DFT results

DFT-LDA run on RbCdGaBr6 in P312 finished: mean electron effective mass = 0.49 m_e